Simulation summary

an O vacancy with added F near the interface of amorphous Al2O3 on amorphous SiO2, 1.7 Å into the amorphous SiO2 from interface 1 by TASK (remark: one site in one model; a metastable level in HSE06; includes a wider rearrangement of the stack; the same calculation in HSE06 missed its lab check) -> (0/-1) charge transition level above the VBM of amorphous Al<sub>2</sub>O<sub>3</sub> 2.97 eV